Computed values

## hydrogenated amorphous silicon carbide (SiC:H) with 42% H (modelled as Si40C44H60), reaction Si-CH3 + H2O → Si-OH + CH4 of one molecule with one Si-CH3 bond, at one 1.85 Å bond picked for a low transition state, with the attacked Si bonded to 4 C, and the leaving C to 3 H and 1 Si at angles of 105°, 111° and 116° to the bond
rev-vdW-DF2 on r2SCAN+rVV10 geometries results
remark: the same calculation in r2SCAN+rVV10 missed its lab check on reaction energies; the glass is a bond-switching model
E_products − E_reactants (free molecule and empty glass as reactants, byproduct removed to the gas phase): -1.29 eV

## SiOCH, modeled as methylated amorphous SiO2 with 2.8 Si-CH3 and 1.4 OH per nm², tricarbonyl(2,3-dimethylbutadiene)ruthenium adsorbed, A = 1.45 nm², P = 10 Pa
transition-state theory on rev-vdW-DF2//r2SCAN+rVV10 results
remark: not checked against measurements; one patch of a glass that a learned potential made; the slab may have a lower form
log10 of the equilibrium fractional coverage by the intact molecule at 250 °C, ignoring reactions: -9.9

## Pca2₁ HfO2 with 12.5% Gd on cation sites, compensated by vacancies on 3.12% of O sites, ε_biax = -2%, (001) film, one Hf28Gd4O62 SQS, monodomain, axes: 1 long, 3 along P (P = 0 in fluorite)
LDA results
remark: not checked against measurements
e31: 0.18 C m⁻²
e32: -1.29 C m⁻²
e15: 0.38 C m⁻²
e24: 0.94 C m⁻²

## an isolated pair of neutral Mg and Ta atoms, lowest electronic state found, relative to the separate atoms
scalar-relativistic PBE0 results
remark: not checked against measurements; lacks spin-orbit coupling, which matters here
V(r = 0.9 Å): 161.6 eV
V(r = 1 Å): 107.6 eV
V(r = 1.1 Å): 71.23 eV
V(r = 1.2 Å): 47.42 eV
V(r = 1.3 Å): 32.08 eV
V(r = 1.4 Å): 22.05 eV

## W(110) (clean surface), surface W atom (bonded to 10 W, and to C of the adsorbate; level with the adsorbate-free surface's top heavy atom; one of 2 alike) beside reacted HfCp2Me2 (split into C10H10Hf (on W) and 2 × CH3 (on W)), adsorbate coverage of 0.88 per nm²
r2SCAN+rVV10 results
remark: other products may be lower
minimum bond distance r_min(W–W): 2.62 Å
largest bond length d(W–W): 3.24 Å
substrate–adsorbate bond distance d(W–C): 2.24 Å

## wurtzite AlN with Ca on 8.33% of the cation sites and Zr on 8.33% of the cation sites, (0001) film at -3% biaxial strain, one quasi-random Al40Ca4Zr4N48 cell
r2SCAN+rVV10 results
remark: not checked against measurements
c-axis longitudinal speed of sound under open-circuit conditions: 10.12 km s⁻¹

## gas-phase dissociative ionization e⁻ + Hf(OtBu)4 → Hf(OtBu)3 + OtBu⁺ (rearranged) + 2 e⁻
B2GP-PLYP-D3(BJ)//ωB97X-D3(BJ) results
remark: not checked against measurements
0 K thermochemical threshold energy: 11.19 eV

## Ca3Rh8B6 (calcium rhodium boride) (Fmmm), r²SCAN geometry, a < b < c setting
PBEsol + Boltzmann transport with a constant mean free path results
remark: not checked against measurements
three-axis average of the transverse orbital MR at a field-mean free path product of 100 T nm: 2.4 %
three-axis average of the transverse orbital MR at a field-mean free path product of 1000 T nm: 63 %
ordinary (orbital) longitudinal magnetoresistance averaged over three axes at a field–mean-free-path product of 100 T nm: 0.54 %
ordinary (orbital) longitudinal magnetoresistance averaged over three axes at a field–mean-free-path product of 1000 T nm: 10 %

## adsorbed MoO2Cl2 on Mo(110) with preadsorbed B at 23.2 atoms/nm², surface cell area 1.12 nm²
r2SCAN+rVV10//rev-vdW-DF2 results
remark: the same calculation in rev-vdW-DF2 missed its lab check on clean surfaces
adsorption energy (negative values indicate binding): -1.91 eV

## the aqueous equilibrium [MoO2(O2)(OH)]⁻ + H2O2 ⇌ [MoO(O2)2(OH)]⁻ + H2O, ligand, in any protonation state: peroxide
ωB97M-V/SMD//B3LYP-D4 with no outer waters results
remark: not checked against measurements, and ωB97M-V/SMD's mean absolute error on binding constants is 8.1 log units
log K at 25 °C: 4.5
standard molar Gibbs energy of reaction at 25 °C: -25.9 kJ/mol

## gaseous In(CH2SiMe3)Cl2, name: dichloro(trimethylsilylmethyl)indium
ωB97X-D3(BJ) results
zero-point energy correction: 3.832 eV

## LaCu2 intermetallic (P6/mmm)
RPBE results
remark: not checked against measurements
electron-phonon coupling parameter: 0.399
λtr (∥ a): 0.389
transport electron-phonon coupling strength λtr for current along c: 0.396
logarithmic average phonon frequency ω_log: 9.15 meV